First-principles data

PtRhWV (space group Pmmm), Ni-on-Pt substitution, 1 in 8 by MACE-MPA-0 (machine-learned potential) → substitution energy 0.87 eV